Calculated properties

| Compound | Symmetry | System | Method | Remark | Electron effective mass [mₑ] |
|---|---|---|---|---|---|
| Cd1 Te4 Zn3 | Cm | biaxially strained by -1.5% in the (001) plane | RPBE | - | 0.08 |
| Al4N3F3 | C2 | -1% biaxial strain in the (001) plane | PBE | - | 0.35 |
| Ag1 O2 Sb1 | P4mm | - | PBE+D3(BJ) | - | 0.59 |
| Cd2 Se3 Zn1 | I-4m2 | - | GLLB-SC | - | 0.10 |
| InGa3Al2N6 | Cm | +1% uniaxial strain along [010] | RPBE | - | 0.20 |
| F6 Hg2 Mg2 O1 | Pmmn | - | PBE+D3(BJ) | - | 0.52 |
| Ge2 Sc2 Te5 | P-3m1 | - | GLLB-SC | - | 0.49 |
| Mn2 O6 Ti1 Zr1 | R3 | - | LDA | not the ground state | 3.26 |